Simulation summary

- Mn$_4$Al in I4/m: PBEsol (remark: doubtful) density of states within about 0.2 eV of the Fermi level 1.331 states/eV per atom